gas-phase protolysis Ti(CH$_{3}$CH(CH$_{3}$)O)4 + N$_{2}$H$_{4}$ → Ti(CH$_{3}$CH(CH$_{3}$)O)3(NH$_{2}$NH) + CH$_{3}$CH(CH$_{3}$)OH | transition-state theory with Eckart tunneling on PW6B95-D3(BJ)//ωB97X-D3(BJ) (remark: the same calculation in ωB97M-V missed its lab check on rates) | log₁₀ of the second-order rate constant (cm³ molecule⁻¹ s⁻¹) in the infinite-pressure limit at 100 °C: -21.5 | log₁₀ of the second-order rate constant (cm³ molecule⁻¹ s⁻¹) in the infinite-pressure limit at 200 °C: -20.2 | log₁₀ of the second-order rate constant (cm³ molecule⁻¹ s⁻¹) in the infinite-pressure limit at 300 °C: -19.3 | log₁₀ of the second-order rate constant (cm³ molecule⁻¹ s⁻¹) in the infinite-pressure limit at 400 °C: -18.7
the gas-phase protolysis Ta(CH3)3Cl2 + HI → Ta(CH3)2Cl2I + CH4 | transition-state theory with Eckart tunneling on PW6B95-D3(BJ)//ωB97X-D3(BJ) (remark: the same calculation in ωB97M-V missed its lab check on rates) | log₁₀ of the second-order rate constant (cm³ molecule⁻¹ s⁻¹) in the infinite-pressure limit at 100 °C: -18.2 | log₁₀ of the second-order rate constant (cm³ molecule⁻¹ s⁻¹) in the infinite-pressure limit at 200 °C: -17.2 | log₁₀ of the second-order rate constant (cm³ molecule⁻¹ s⁻¹) in the infinite-pressure limit at 300 °C: -16.6 | log₁₀ of the second-order rate constant (cm³ molecule⁻¹ s⁻¹) in the infinite-pressure limit at 400 °C: -16.1